Calculated properties

formula & space group & case & functional & remark & result \\
\hline
Ti2V2AlN3 & P63/mmc & S substituting for N (next to 6 Ti), 16.7% S & PBEsol+DMFT & - & maximum dynamically screened moment of a d shell in the paramagnetic state 0.458 μ_B; max. instantaneous d moment 1.920 μ_B \\
Ca$_{2}$Pt$_{3}$Cu & R$\bar{3}$m & Co atom occupying a Cu lattice site (CoCu), 1 out of 4 & PBEsol+DMFT & - & maximum dynamically screened moment of a d shell in the paramagnetic state 1.149 μ_B; max. instantaneous d moment 1.698 μ_B \\
BaSr2FeO5 & Immm & (010) surface, 5.8 Å film & PBEsol+DMFT & - & maximum dynamically screened moment of a d shell in the paramagnetic state 3.809 μ_B; max. instantaneous d moment 3.931 μ_B \\
FeCo$_{3}$Ni$_{3}$ & P6$_{3}$/m & (0001) surface plane, 10.0 Å slab & PBEsol+DMFT & - & maximum dynamically screened moment of a d shell in the paramagnetic state 2.660 μ_B; max. instantaneous d moment 2.835 μ_B \\
D019 WCo$_{3}$ & P6$_{3}$/mmc & Pb atom occupying a W lattice site (PbW), 1 out of 6 & PBEsol+DMFT & - & maximum dynamically screened moment of a d shell in the paramagnetic state 0.265 μ_B; max. instantaneous d moment 1.472 μ_B \\
LaMnGe & P4/nmm & In atom occupying a Ge lattice site (InGe), 1 out of 8 & PBEsol+DMFT & - & maximum dynamically screened moment of a d shell in the paramagnetic state 3.610 μ_B; max. instantaneous d moment 3.749 μ_B \\
Mg2Pd9In & P4/mmm & neutral Mg-on-Pd antisite (site 3 of 4), 24-atom cell & PBEsol+DMFT & - & maximum dynamically screened moment of a d shell in the paramagnetic state 0.031 μ_B; max. instantaneous d moment 0.627 μ_B \\
LaCoGeN & P4/nmm & (100) surface, 5.7 Å film & PBEsol+DMFT & - & maximum dynamically screened moment of a d shell in the paramagnetic state 0.640 μ_B; max. instantaneous d moment 1.500 μ_B; m*/m$_{band}$ 1.864 \\
AuMn$_3$N & #221 & - & PBEsol+DMFT & not the ground state & maximum dynamically screened moment of a d shell in the paramagnetic state 3.530 μ_B; max. instantaneous d moment 3.698 μ_B \\
HfNb$_{2}$VC$_{4}$ & I4/mmm & - & PBEsol+DMFT & - & maximum dynamically screened moment of a d shell in the paramagnetic state 0.227 μ_B; max. instantaneous d moment 1.786 μ_B \\
CoPt9Cu2 & P4/mmm & - & PBEsol+DMFT & - & maximum dynamically screened moment of a d shell in the paramagnetic state 1.808 μ_B; max. instantaneous d moment 2.026 μ_B \\
BaNiCu$_{2}$ & R$\bar{3}$m & Zn atom occupying a Cu lattice site (ZnCu), 1 out of 16 & PBEsol+DMFT & - & maximum dynamically screened moment of a d shell in the paramagnetic state 0.127 μ_B; max. instantaneous d moment 0.942 μ_B \\
ferrous pseudobrookite (FeTi$_{2}$O$_{5}$) & - & - & PBEsol+DMFT & - & maximum dynamically screened moment of a d shell in the paramagnetic state 3.831 μ_B; max. instantaneous d moment 3.860 μ_B \\
Hf$_{5}$VNb$_{2}$Co$_{4}$ & I4/mmm & - & PBEsol+DMFT & - & maximum dynamically screened moment of a d shell in the paramagnetic state 0.957 μ_B; max. instantaneous d moment 2.112 μ_B; m*/m$_{band}$ 1.615 \\
V2Ga & Fmmm & - & PBEsol+DMFT & - & maximum dynamically screened moment of a d shell in the paramagnetic state 0.282 μ_B; max. instantaneous d moment 1.904 μ_B; m*/m$_{band}$ 1.348 \\
Ba$_{5}$Cr$_{5}$O$_{14}$ & P$\bar{3}$m1 & - & PBEsol+DMFT & not the ground state & maximum dynamically screened moment of a d shell in the paramagnetic state 2.706 μ_B; max. instantaneous d moment 2.908 μ_B \\
Ca$_{3}$Cu$_{2}$Mn$_{2}$Sb$_{4}$ & P$\bar{3}$m1 & neutral Sb vacancy (VSb) (3-fold site), supercell size: 33 atoms & PBEsol+DMFT & - & maximum dynamically screened moment of a d shell in the paramagnetic state 3.842 μ_B; max. instantaneous d moment 3.935 μ_B \\
VRhAs & - & slab cut parallel to the (100) plane, ~12 Å thick & PBEsol+DMFT & - & maximum dynamically screened moment of a d shell in the paramagnetic state 1.033 μ_B; max. instantaneous d moment 2.150 μ_B; m*/m$_{band}$ 1.730 \\
TiPtSe2Te2 & Cm & - & PBEsol+DMFT & - & maximum dynamically screened moment of a d shell in the paramagnetic state 0.000 μ_B; max. instantaneous d moment 1.524 μ_B; m*/m$_{band}$ 1.015 \\
ZrMoO$_{4}$ & I4$_{1}$/amd & Hf atom occupying a Zr lattice site (HfZr), 1 out of 4 & PBEsol+DMFT & - & maximum dynamically screened moment of a d shell in the paramagnetic state 1.886 μ_B; max. instantaneous d moment 2.207 μ_B \\
V$_{6}$Fe$_{7}$ & R$\bar{3}$m & - & PBEsol+DMFT & - & maximum dynamically screened moment of a d shell in the paramagnetic state 0.683 μ_B; max. instantaneous d moment 2.017 μ_B; m*/m$_{band}$ 1.720 \\
NiAuSn2 & Pmmn & - & PBEsol+DMFT & - & maximum dynamically screened moment of a d shell in the paramagnetic state 0.052 μ_B; max. instantaneous d moment 0.950 μ_B; m*/m$_{band}$ 1.105 \\
CaMg6VO8 & P4/mmm & neutral Mg vacancy (site 1 of 3), 32-atom cell & PBEsol+DMFT & - & maximum dynamically screened moment of a d shell in the paramagnetic state 1.975 μ_B; max. instantaneous d moment 2.157 μ_B \\
LaCoBN & P4/nmm & (100) surface plane, 16.6 Å slab & PBEsol+DMFT & - & maximum dynamically screened moment of a d shell in the paramagnetic state 0.222 μ_B; max. instantaneous d moment 1.424 μ_B; m*/m$_{band}$ 1.216 \\
Fe$_{4}$Zn$_{3}$ & I4/mmm & (001) surface plane, 10.0 Å slab & PBEsol+DMFT & - & maximum dynamically screened moment of a d shell in the paramagnetic state 1.514 μ_B; max. instantaneous d moment 2.188 μ_B; m*/m$_{band}$ 3.133 \\
CoSi4 & P3121 & neutral Co vacancy, 30-atom cell & PBEsol+DMFT & - & maximum dynamically screened moment of a d shell in the paramagnetic state 0.061 μ_B; max. instantaneous d moment 1.309 μ_B \\
CoPt$_{4}$Cu$_{5}$ & P$\bar{1}$ & - & PBEsol+DMFT & - & maximum dynamically screened moment of a d shell in the paramagnetic state 1.728 μ_B; max. instantaneous d moment 1.935 μ_B \\
Ni$_{3}$Cu$_{4}$ & C2/m & (001) surface plane, 10.4 Å slab & PBEsol+DMFT & - & maximum dynamically screened moment of a d shell in the paramagnetic state 0.405 μ_B; max. instantaneous d moment 1.008 μ_B; m*/m$_{band}$ 2.376 \\
ZrFe$_{6}$Ge$_{6}$ & P6/mmm & neutral Fe-on-Ge antisite defect (FeGe) (site 2 of 3), supercell size: 39 atoms & PBEsol+DMFT & not the ground state & maximum dynamically screened moment of a d shell in the paramagnetic state 2.400 μ_B; max. instantaneous d moment 2.709 μ_B \\
Mg$_{2}$VIn$_{3}$S$_{8}$ & R$\bar{3}$m & - & PBEsol+DMFT & - & maximum dynamically screened moment of a d shell in the paramagnetic state 2.094 μ_B; max. instantaneous d moment 2.397 μ_B \\
CoIn$_{5}$ & I4/mcm & (100) surface plane, 3.5 Å slab & PBEsol+DMFT & - & maximum dynamically screened moment of a d shell in the paramagnetic state 0.331 μ_B; max. instantaneous d moment 1.419 μ_B; m*/m$_{band}$ 1.200 \\
Ta$_{3}$V$_{3}$SiGe$_{2}$ & P$\bar{6}$2m & - & PBEsol+DMFT & - & maximum dynamically screened moment of a d shell in the paramagnetic state 0.588 μ_B; max. instantaneous d moment 1.928 μ_B; m*/m$_{band}$ 1.435 \\